Simulation summary

Calculations on ordered Hf0.5Ti0.5O2 (P-4m2, no. 115) (on the lattice of HfSnO4) with HSE06 yield a calculated band gap Eg of 3.6 eV. Experiment gives Hf0.5Ti0.5O2 (orthorhombic, Pbcn) an optical gap of 3.42 eV (nanostructure, nanocrystalline sputtered film, allowed indirect transition, optical transmission).
With PBEsol, we obtain for ordered Ga0.5Al0.5N (P3m1, no. 156) (P3m1 order with 50% unlike pairs) a calculated band gap Eg of 2.8 eV.